GaAlSb₂ [C222, orthorhombic], neutral Sb_{Ga} (site 1 of 2), 24-atom cell, from the pure elements by DFT-PBEsol => formation energy 1.7 eV
TiSn₄S₈Se₂ [C2/m, monoclinic], sheet, 2 layers by rev-vdW-DF2 => electron affinity 6.1 eV
HfZr3CN3 [P4mm], (110) surface, 11.4 Å film by DFT-HSE06 (remark: doubtful) => electronic density of states near the Fermi level (within about 0.2 eV) 0.295 states/eV per atom
Sc₃ZrO [Cm, monoclinic], neutral V_{O} (next to 5 Sc and 1 Zr), 30-atom cell, from the pure elements by MACE-MPA-0 (machine-learned potential) => formation energy 5.9 eV
Mn₄N₃ [I4/mmm, tetragonal], Sn_{Mn} (5-fold site), 1 in 20 by HISS => M_tot per cell 1.918 μB, largest atomic spin magnetic moment 3.964 μB
6R-TaS₂ [R3m, rhombohedral], In_{Ta} (site 1 of 2), 1 in 8 by r2SCAN+rVV10 => electronic density of states near the Fermi level (within about 0.4 eV) 0.420 states/eV per atom
CuH₃NCl [I2₁3, cubic], neutral N_{Cl}, 48-atom cell by DD-r2SCANH (remark: doubtful) => theoretical maximum bandgap in the neighbourhood of the Fermi energy 3.922 eV
Na₃ScF₆ [P2₁/c, monoclinic], H_{F} (site 1 of 3), 1 in 24 by DFT-HSE06 => theoretical maximum bandgap in the neighbourhood of the Fermi energy 6.484 eV, theoretical gap between the highest occupied and lowest unoccupied levels 6.484 eV
RuCoPbO₆ [P312, trigonal], neutral Hᵢ, 27-atom cell by HSE12s => M_tot per cell 8.013 μB, largest atomic spin magnetic moment 1.732 μB
ScIrSn [P6̄2m, hexagonal] by DFT-HSE06 (remark: doubtful: it includes the strain energy of another functional's geometry) => ΔHf -1.0 eV per atom
Sn₂Si₅ [P1, triclinic] by DFT-PBEsol => electronic density of states near the Fermi level (within about 0.4 eV) 0.125 states/eV per atom
Ba₅Nb₄O₁₅ [P3̄m1, trigonal], Na_{Ba} (site 3 of 3), 1 in 5 by DFT-PBEsol => energy of substitution 5.2 eV
GaAl₂BN₄ (100) surface [I4̄, tetragonal], 8.5 Å film by DFT-HSE06 (remark: doubtful: a missing or small moment may come from starting with too little spin, or none) => theoretical Eg (direct) 0.566 eV
Ti2CuAl3 [P63/mmc], (10-10) surface, 13.3 Å film by DFT (LDA) => electronic density of states near the Fermi level (within about 0.2 eV) 1.070 states/eV per atom, largest atomic spin magnetic moment 0.000 μB
TiNb₂B₂ [P4/mbm, tetragonal] by DFT-r2SCAN => a 6.124 Å, cell length c 3.276 Å, volumetric mass density 6.903 g cm⁻³, nearest-neighbor distance averaged over all atoms 2.204 Å, minimum distance between any two atoms 1.827 Å
Ru₅CuAl₆ [C2/m, monoclinic], Si_{Al} (next to 6 Al, 2 Cu and 6 Ru), 1 in 12 by r2SCAN+SOC => electronic density of states near the Fermi level (within about 0.4 eV) 0.389 states/eV per atom
Ga₂Al₃P₃Sb₂ [Imm2, orthorhombic] by DFT-r2SCAN => atomic volume 24 Å^3/atom
Ti₂V₂C₃N [R3̄m, rhombohedral], neutral Nᵢ, 32-atom cell, from the pure elements by mBEEF (remark: doubtful: it includes the strain energy of another functional's geometry) => formation energy 3.8 eV
Au₂Sn (101) surface [I4/mmm, tetragonal], 13.6 Å film by DFT-r2SCAN => surface energy σ 0.6 J m⁻²
Sr₃GaSb₃ [P2₁/c, monoclinic], Cd_{Ga} (site 1 of 2), 1 in 8 by MACE-MPA-0 (machine-learned potential) => energy of substitution 0.2 eV
MgBi2O6 [P42/mnm], Ir substituting for Bi, 1 in 8 by r2SCAN+rVV10 => M_tot per cell 1.926 μB, largest atomic spin magnetic moment 0.878 μB
Sr3CaS4 [P4/mmm], (110) surface, 5.9 Å film by DFT-r2SCAN => surface energy σ 0.4 J m⁻²
Zr₅NbC₅ [C2/m, monoclinic] by MACE-MPA-0 (machine-learned potential) => ΔHf -0.8 eV per atom
Sn₃Ge₂Si₃ [P3m1, trigonal] by DFT-HSE06 => theoretical gap between the highest occupied and lowest unoccupied levels 0.193 eV